Computed values

aqueous [Zr(C2H3O2)(OH)4(H2O)]⁻ (distorted octahedral, singlet, ligand bound by 1 carboxyl O; ligand, in any protonation state: acetate) was studied in B3LYP-D4/C-PCM with no outer waters, where its Zr–O_carboxyl bond distance equals 2.237 Å, its minimum Zr–OH bond distance equals 2.031 Å, its longest Zr–OH bond equals 2.059 Å and its d(Zr–OH2) equals 2.384 Å.